Calculated properties

At the r2SCAN level, interstitial B at the coincidence interface of B20 CoSi(001) with Ti-terminated TiN(111) (one solute atom per 1.15 nm², matched at 6:15 surface cells, rotated by 0°, TiN strained by 1.5% and -2.4%) (remark: not checked against measurements; an idealized interface, with no sites tried inside the TiN; the host has moments that may be an artifact; the interface was relaxed in a higher electronic state; the conductor would break within itself first) shows a free-surface segregation energy from an interstitial site in bulk CoSi (negative if bound) (solute on the TiN fracture surface) of -2.25 eV.